Calculated properties

Formula; Symmetry; Functional; Result
Cu2Al2Te3Se; C2; r²SCAN+rVV10; elastic constant C46 0.1 GPa
In2Te3; C2/m; r²SCAN+rVV10; "elastic constant C44 0.9 GPa; elastic constant C55 5.0 GPa; elastic constant C66 6.6 GPa; elastic constant C15 1.5 GPa; elastic constant C25 1.5 GPa; elastic constant C35 -2.1 GPa"
SrRuSi2; P21/m; r2SCAN meta-GGA; elastic constant C46 -5.4 GPa
Ba2Cu(PO4)2; C2/m; r2SCAN meta-GGA; "elastic constant C44 14.1 GPa; elastic constant C55 27.3 GPa; elastic constant C66 20.8 GPa; elastic constant C15 1.3 GPa; elastic constant C25 5.4 GPa; elastic constant C35 -4.6 GPa"